First-principles data

GGA-PBE gives HgAl2S4 (I-4) (remark: doubtful) a hole mass (harmonic mean over directions) of 0.532 m_e.
GGA-PBEsol gives K4Cl2IBr (P2/m) (1 + 1 superlattice) (remark: doubtful) a hole mass (harmonic mean over directions) of 1.220 m_e.
GGA-PBE predicts that Li3PS4 (I-42m) has a hole mass (harmonic mean over directions) of 1.445 m_e.
GGA-PBE predicts that tetragonal NNb (I4$_1$md, tetragonal) has a hole mass (harmonic mean over directions) of 0.863 m_e.
GGA-PBE gives monoclinic GaInN$_2$ (Cm, monoclinic) a hole mass (harmonic mean over directions) of 0.140 m_e.
GGA-PBEsol gives Ruddlesden–Popper Li$_2$Nb$_2$O$_7$Sr (I4/mmm, tetragonal) a hole mass (harmonic mean over directions) of 1.596 m_e.
GGA-PBE gives orthorhombic IIn (Cmcm, orthorhombic) a hole mass (harmonic mean over directions) of 0.191 m_e.
GGA-PBEsol gives monoclinic O$_3$SSr (P2$_1$/m, monoclinic) a hole mass (harmonic mean over directions) of 2.153 m_e.
GGA-PBEsol gives trigonal LaO$_3$Y (P-3m1, trigonal) ((2,2) superlattice) (remark: doubtful) a hole mass (harmonic mean over directions) of 3.399 m_e.
mBJ predicts that monoclinic AsI$_2$SSbSe (P2$_1$, monoclinic) ((2,2) superlattice) (remark: doubtful) has a hole mass (harmonic mean over directions) of 0.666 m_e.
GFN1-xTB (tight binding) predicts that trigonal C$_6$GeHfSi$_4$ (P3m1, trigonal) ((1,1) superlattice) (remark: doubtful) has a hole mass (harmonic mean over directions) of 1.995 m_e.
r²SCAN gives trigonal SeTeZn$_2$ (P3m1, trigonal) a hole mass (harmonic mean over directions) of 0.277 m_e.
GGA-PBE predicts that HgTe (P3221) has a hole mass (harmonic mean over directions) of 0.648 m_e. When HgTe (zincblende, F-43m) is measured, the hole mass is 0.4 m_e.
AM05 gives orthorhombic BrClCsISn (Pmmm, orthorhombic) ((2,2) superlattice) a hole mass (harmonic mean over directions) of 0.402 m_e.
WC predicts that tetragonal BiCl$_2$O$_2$Y (P4mm, tetragonal) ((1,1) superlattice) (remark: doubtful) has a hole mass (harmonic mean over directions) of 0.671 m_e.
PBE+D3 predicts that tetragonal AsGa$_2$P (P-4m2, tetragonal) has a hole mass (harmonic mean over directions) of 0.129 m_e.